DFT results

- Cu6AgPt (space group P4/mmm): PBEsol G_Hill 62.29 GPa, Young's modulus (Voigt–Reuss–Hill average) 166.8 GPa, C11 221.9 GPa, C12 143.6 GPa, C13 151.7 GPa, C33 217.4 GPa
- In5SnBi2AsTe (space group P1): MACE-MPA-0 (machine-learned potential) G_Hill 11.62 GPa, Young's modulus (Voigt–Reuss–Hill average) 31.33 GPa, Poisson's ratio (Hill) 0.348, longitudinal sound velocity v_l (polycrystalline) 2.891 km s⁻¹, speed of sound (shear waves, polycrystal) 1.394 km s⁻¹, Debye temperature (elastic) 140.7 K
- AgLuO2 (space group P63/mmc): r2SCAN G_Hill 30.28 GPa, Young's modulus (Voigt–Reuss–Hill average) 83.99 GPa, C11 191.5 GPa, C12 64.05 GPa, C13 83.68 GPa
- Sc3BiN2 (space group P63/mmc): PET-OMat-S (machine-learned potential) G_Hill 69.92 GPa, Young's modulus (Voigt–Reuss–Hill average) 174.9 GPa, C11 242.6 GPa, C12 91.58 GPa, C13 48.80 GPa, C33 202.6 GPa